DFT results

Within PBEsol, a Cd dopant on an Au site (CdAu) in Pd2AuIn [P4/mmm] (1 in 8) is found to have a density of electronic states g(E) within roughly 0.4 eV on either side of the Fermi level of 0.218 states/eV per atom.